DFT results

According to HSEsol, In1 Pt2 Zn1 (Pmm2) has a frequency of the lowest Γ-point optical mode (negative values denote imaginary frequencies) of 46.01 cm-1.

At the r2SCAN level, Mn1 Ni1 Rh1 Ta1 (I-4m2) (remark: not the ground state) shows a frequency of the lowest Γ-point optical mode (negative values denote imaginary frequencies) of 140.3 cm-1.

According to PET-OMat-S (machine-learned potential), Hf1 Ni1 Y1 (P4/nmm) has a frequency of the lowest Γ-point optical mode (negative values denote imaginary frequencies) of 79.24 cm-1.

At the PET-OMat-S (machine-learned potential) level, Cu3 In1 Mg3 (R-3m) shows a frequency of the lowest Γ-point optical mode (negative values denote imaginary frequencies) of 35.01 cm-1.